Formula & Space group & System & Theory & Remark & Result \\
\hline
quartz (O2Si) & #154 & C on the O site complexed with an O monovacancy, spin-polarized, total moment 2 μB at charge state 0 and 1 μB at charge state -1 & DFT-HSE06 & the spin is unsure; such barriers missed their lab check, and real ones can be far lower & Marcus activation energy for electron capture by the defect in charge state 0 1.10 eV; classical activation energy for hole capture at charge -1, from the CC diagram 2.42 eV; activation barrier for capture of a hole at charge -1, Marcus model 2.14 eV \\
beta-Ga2O3 & #12 & S on the O site complexed with a Ga monovacancy, CN(Ga site) = 4 O at 1.84 Å on average, CN(O site) = 3 Ga at 1.87 Å on average, total moment 0 μ_B in the +1 charge state and 1 μ_B in the 0 charge state & DFT-r2SCAN & one charge is never the lowest (negative U); the same atoms are lower as another defect; it has rearranged away from the named sites; the host also self-traps holes; from an extrapolated curve; such barriers missed their lab check, and real ones can be far lower & activation barrier for capture of a hole at charge 0, Marcus model 0.03 eV \\
diamond cubic Si & Fd-3m & Bi on Si's site next to S on Si's site, net spin 0 μB at charge +1 and 1 μB at charge 0 & DFT-HSE06 & it has rearranged away from the named sites; such barriers missed their lab check, and real ones can be far lower & Marcus activation energy for electron capture by the defect in charge state +1 0.03 eV \\
zincblende AsGa & #216 & Be on the Ga site complexed with an As monovacancy, spin-polarized, total moment 0 μB at charge state +2 and 1 μB at charge state +1 & HISS & one charge is never the lowest (negative U); other motions may carry the capture; such barriers missed their lab check, and real ones can be far lower & Marcus activation energy for electron capture by the defect in charge state +2 0.20 eV \\
bixbyite In2O3 & #206 & H at an interstitial site complexed with an O interstitial, net spin moment: 0 μB for charge +1, 1 μB for charge 0, metastable defect configuration for charge +1 & DFT-HSE06 & a lower electronic state was found; one charge is never the lowest (negative U); one vibration describes it poorly; the host also self-traps holes; from an extrapolated curve; such barriers missed their lab check, and real ones can be far lower & activation barrier for capture of a hole at charge 0, Marcus model 0.16 eV \\
wurtzite GaN & P63mc & Mn on Ga's site next to a vacancy of N, net spin 4 μB at charge +3 and 3 μB at charge +2 & HISS & a lower electronic state was found; other motions may carry the capture; such barriers missed their lab check, and real ones can be far lower & Marcus activation energy for electron capture by the defect in charge state +3 1.61 eV \\
2H-AlN & - & Zn on the Al site complexed with an Al monovacancy, spin-polarized, total moment 2 μB at charge state 0 and 3 μB at charge state -1 & DD-r2SCAN & the spin is unsure; may be a broken-symmetry spin state; other motions may carry the capture; the carrier changes its orbital on the way; such barriers missed their lab check, and real ones can be far lower & activation barrier for capture of a hole at charge -1, Marcus model 0.89 eV \\
rutile TiO2 & P42/mnm & Al on Ti's site, net spin 1 μB at charge 0 and 0 μB at charge -1 & DFT-HSE06 & depends on the cell's size; from an extrapolated curve; such barriers missed their lab check, and real ones can be far lower & Marcus activation energy for electron capture by the defect in charge state 0 0.54 eV \\
4H-CSi & - & B on the C site complexed with Mg on the Si site, on the hexagonal site of Si and the quasi-cubic site of C, magnetic moment 2 μB at charge +1 and 1 μB at charge 0, metastable configuration at charge +1 & DD-r2SCAN & one charge is never the lowest (negative U); such barriers missed their lab check, and real ones can be far lower & activation barrier for capture of a hole at charge 0, Marcus model 0.01 eV \\
beta-Si3N4 & P63/m & Al on Si's site next to C on Si's site, net spin 0 μB at charge -1 and 1 μB at charge -2 & HISS & the pair isn't bound at some charges; from an extrapolated curve; such barriers missed their lab check, and real ones can be far lower & Marcus activation energy for electron capture by the defect in charge state -1 0.01 eV; activation barrier for capture of a hole at charge -2, Marcus model 1.09 eV \\
ordered Hf0.5Zr0.5O2 & #7 & F on the O site complexed with H at an interstitial site, O position, neighbour shell 1 Hf + 2 Zr averaging 2.11 Å, spin moment 1 μB at q = -1, 0 μB at q = -2 & DFT-r2SCAN & one charge is never the lowest (negative U); one vibration describes it poorly; from an extrapolated curve; such barriers missed their lab check, and real ones can be far lower & Marcus activation energy for electron capture by the defect in charge state -1 0.27 eV \\
h-BN & #194 & B monovacancy, spin-polarized, total moment 2 μB at charge state -1 and 1 μB at charge state -2 & DFT-HSE06 & other motions may carry the capture; one vibration describes it poorly; such barriers missed their lab check, and real ones can be far lower & Marcus activation energy for electron capture by the defect in charge state -1 0.06 eV \\
cubic O3Y2 & #206 & Ge on the Y site, at the Y site with 6 O neighbors (average distance 2.28 Å), spin moment 0 μB in the -1 charge state and 1 μB in the -2 charge state, with the -1 charge state in a metastable structure & DD-r2SCAN & one vibration describes it poorly; the carrier changes its orbital on the way; the host also self-traps holes; such barriers missed their lab check, and real ones can be far lower & activation barrier for capture of a hole at charge -2, Marcus model 2.43 eV \\
baddeleyite-type HfO2 & - & In on the Hf site complexed with H at an interstitial site, net spin moment: 1 μB for charge -1, 0 μB for charge -2, metastable defect configuration for charge -2 & DFT-r2SCAN & one charge is never the lowest (negative U); the pair isn't bound at some charges; one charge would lose its carrier to a band; from an extrapolated curve; such barriers missed their lab check, and real ones can be far lower & Marcus activation energy for electron capture by the defect in charge state -1 0.32 eV \\
C & Fd-3m & Si on C's site next to a vacancy of C, net spin 1 μB at charge +1 and 2 μB at charge 0 & DD-r2SCAN & the carrier changes its orbital on the way; such barriers missed their lab check, and real ones can be far lower & activation barrier for capture of a hole at charge 0, Marcus model 0.01 eV \\
hexagonal La2O3 & - & C on the La site, net spin moment: 0 μB for charge -1, 1 μB for charge -2, metastable defect configuration for charge -1 & HISS & it has rearranged away from the named sites; one charge is never the lowest (negative U); the same atoms are lower as another defect; the host also self-traps holes; from an extrapolated curve; such barriers missed their lab check, and real ones can be far lower & activation barrier for capture of a hole at charge -2, Marcus model 2.27 eV \\
monoclinic ZrO2 & P21/c & Tc on Zr's site, net spin 1 μB at charge -2 and 2 μB at charge -3 & HISS & the spin is unsure; a lower electronic state was found; one charge is never the lowest (negative U); one vibration describes it poorly; the carrier changes its orbital on the way; the host also self-traps holes; such barriers missed their lab check, and real ones can be far lower & activation barrier for capture of a hole at charge -3, Marcus model 2.33 eV \\
cuprite Cu2O & - & N on the O site, spin-polarized, total moment 1 μB at charge state 0 and 0 μB at charge state -1 & DFT-HSE06 & such barriers missed their lab check, and real ones can be far lower & activation barrier for capture of a hole at charge -1, Marcus model 1.05 eV \\
wurtzite OZn & #186 & Os on the Zn site, spin-polarized, total moment 1 μB at charge state +3 and 0 μB at charge state +2 & DFT-r2SCAN & the carrier changes its orbital on the way; such barriers missed their lab check, and real ones can be far lower & Marcus activation energy for electron capture by the defect in charge state +3 0.03 eV; classical activation energy for hole capture at charge +2, from the CC diagram 0.07 eV; activation barrier for capture of a hole at charge +2, Marcus model 0.06 eV \\
Ge-I & - & In at a substitutional site complexed with a Ge vacancy, spin-polarized, total moment 1 μB at charge state 0 and 0 μB at charge state -1 & DFT-HSE06 & it has rearranged away from the named sites; a lower electronic state was found; the spin is unsure; depends on the cell's size; such barriers missed their lab check, and real ones can be far lower & activation barrier for capture of a hole at charge -1, Marcus model 0.13 eV \\
rhombohedral AlLaO3 & #167 & Mn on the Al site, spin-polarized, total moment 3 μB at charge state +1 and 4 μB at charge state 0 & DFT-r2SCAN & a lower electronic state was found; such barriers missed their lab check, and real ones can be far lower & Marcus activation energy for electron capture by the defect in charge state +1 0.10 eV; classical activation energy for hole capture at charge 0, from the CC diagram 0.36 eV; activation barrier for capture of a hole at charge 0, Marcus model 0.26 eV \\
zinc-blende GaP & F-43m & Co on Ga's site, net spin 2 μB at charge 0 and 3 μB at charge -1 & DD-r2SCAN & depends on the cell's size; such barriers missed their lab check, and real ones can be far lower & activation barrier for capture of a hole at charge -1, Marcus model 0.17 eV \\
sapphire (Al2O3) & - & Zr on the Al site, spin-polarized, total moment 0 μB at charge state +1 and 1 μB at charge state 0 & DFT-HSE06 & the carrier changes its orbital on the way; such barriers missed their lab check, and real ones can be far lower & Marcus activation energy for electron capture by the defect in charge state +1 0.14 eV \\